When the reaction CH2CH* → CH2C* + H* on Al/Co-terminated CoAl(110) is calculated with harmonic transition-state theory on RPBE//rev-vdW-DF2, the log10(k_f/s⁻¹) at 200 °C is 9.7, the log10(k_f/s⁻¹) at 300 °C is 10.3, the log10(k_f/s⁻¹) at 400 °C is 10.8 and the log10 of the reverse reaction rate per site in s⁻¹ at unit coverages and 300 °C is 4.8.
When an O atom (bonded to 1 In and 3 Zn at 1.95 to 2.22 Å) in amorphous In-Zn oxide (In:Zn = 1:3) (defect-free, quenched sample 2) is calculated with LAK on r2SCAN geometries (remark: such values missed their lab check; a learned potential made the glass), the ¹⁷O QCC (C_Q) is 1.42 MHz.
When the band of the Si-N stretch of NH2 bonded to Si (mixed with the motion of the slab's own bonds; 4 modes per cell) at the reacting site before the step N-H* + MoF6 → N-MoF5* + HF on β-Si3N4(0001) surface terminated with 6.0 NH2 and 6.0 NH per nm² (1.5 nm² supercell) is calculated with r2SCAN+rVV10 (remark: such values missed their lab check in r2SCAN+rVV10), the intensity-weighted band centre (harmonic) is 834 cm^-1 and the ω_harm (D in place of H) is 790 cm^-1.
We ran CCSD(T)//ωB97X-D3(BJ) on the gas-phase dissociative electron attachment e⁻ + ZnEt2 → ZnEt + C2H5⁻ (remark: not checked against measurements) and found that its thermochemical threshold at 0 K is 3.14 eV.
When a lithium–nitrogen defect pair (Li_{Zn}–N_{O}) in IGZO in P2/m (ordered cation distribution, stable (not metastable) configuration for each charge state) is calculated with HSE06 hybrid DFT (remark: the supercell may bias an open shell's anisotropy; not checked against measurements), the hydrostatic strain-induced shift in formation energy for charge state q = +3 at ΔV/V = -1.5%, with E_F at the valence band maximum is 215 meV, the hydrostatic strain-induced shift in formation energy for charge state q = +3 at ΔV/V = +1.5%, with E_F at the valence band maximum is -225 meV, the ΔE_form (-2% biaxial strain, (001) plane, q = +3, E_F at VBM) is -46 meV, the ΔE_form (+2% biaxial strain, (001) plane, q = +3, E_F at VBM) is -172 meV, the change in defect formation energy at -1% strain under uniaxial stress along [100], charge state +3, Fermi level at the VBM is 50 meV and the change in defect formation energy at +1% strain under uniaxial stress along [100], charge state +3, Fermi level at the VBM is -58 meV.
When the reaction [C2H5O]* + RuCp2 → C5H5* + [C2H5O]Ru(C5H5) (RuCp2 = bis(cyclopentadienyl)ruthenium) at a full inhibitor layer of ethanol (bound by EtOH → C2H5O* + ½ H2; 5.7 per nm²), less one molecule per cell, on bare Ru(0001) (1.57 nm² cell) is calculated with r2SCAN+rVV10 (remark: not checked against measurements; the separated products may be too high), the reaction energy from the separated reactants to the separated products is 1.42 eV.
When O trapped at a vacancy of Al in RuAl in Pm-3m (O next to 2 Al and 2 Ru, one Ru atom moved from its own site to a site of Al, including the vacancy's formation, O taken from H2O with release of H2, removed Al referred to the pure element) is calculated with PBEsol on rescaled r2SCAN geometries (remark: not checked against measurements), the heat of solution without zero-point correction is 4.69 eV and the impurity solution energy after r2SCAN zero-point correction is 4.46 eV.
When dissociative electron capture by ZnCl(OSiH3) in the gas phase giving ZnCl + SiH3O⁻ is calculated with B2GP-PLYP-D3(BJ)//ωB97X-D3(BJ) (remark: not checked against measurements), the thermochemical threshold at 0 K is 1.23 eV.